Calculated properties

Crystal, Symmetry, Method, Result
Fe3ZnAlB3, Cmcm, r2SCAN meta-GGA, signed distance to the hull of all other phases (positive above) 21 meV/atom; electronic density of states at the Fermi level N(EF) 0.18 per eV per atom
TiCuAl3, No. 123, r2SCAN meta-GGA, signed distance to the hull of all other phases (positive above) 28 meV/atom
Pb3Te4, R-3m, r²SCAN+rVV10, signed distance to the hull of all other phases (positive above) 130 meV/atom; electronic density of states at the Fermi level N(EF) 0.79 per eV per atom
Ni2RuZnGa2, Amm2, r2SCAN meta-GGA, signed distance to the hull of all other phases (positive above) 10 meV/atom; electronic density of states at the Fermi level N(EF) 0.28 per eV per atom
CdP2H6Br2, No. 12, r²SCAN+rVV10, signed distance to the hull of all other phases (positive above) -22 meV/atom
TlVO3·H2O, P21, r2SCAN meta-GGA, signed distance to the hull of all other phases (positive above) 23 meV/atom
LuYAl2O6, R3, r2SCAN meta-GGA, signed distance to the hull of all other phases (positive above) 49 meV/atom
PdPtSi, No. 62, r2SCAN meta-GGA, signed distance to the hull of all other phases (positive above) -22 meV/atom; electronic density of states at the Fermi level N(EF) 0.18 per eV per atom